Simulation summary

Calculations on Ti2CoNi3Al6 [I4mm, No. 107] with GGA-PBEsol yield a heat of formation of -0.57 eV/atom. Calculations on PbHg2ZnTeS3 [Pmm2, No. 25] with r²SCAN yield a volume of 28.6 A^3/atom.